| Formula | System | Theory | Remark | Zr-91 spin-dipolar hyperfine constant A<sub>dip</sub> (A∥ = A<sub>iso</sub> + 2A_dip) [MHz] |
|---|---|---|---|---|
| m-zirconia | nitrogen at an interstitial site (N<sub>i</sub>), charge +2, spin 1/2, about C1 symmetry, nucleus: Zr with 7 O at 2.03 to 2.28 Å, 2.96 Å from the atom with the most spin | PBEsol on HSE06 geometries | the isotropic part lacks core polarization | -2.36 |